* W/o-Hf0.5Zr0.5O2/W stack in short circuit ((001)-oriented Pca2_1 film, (110)-oriented metal), 8 cation planes thick, ordered alloy, bcc W strained to fit the film, abrupt single-domain model, polarization counted from cubic fluorite, with Ru in place of the metal of the electrode's first plane at its top interface, polarized toward the top interface, at the interface that the polarization points away from: r2SCAN+rVV10 (remark: not checked against measurements; an electrode reconstructed) surface density of contacts between the film's Hf and the electrode's W 13.9 per nm², minimum distance between Hf in the film and W in the electrode 2.95 Å, average Hf(film)–W(electrode) bond length 3.49 Å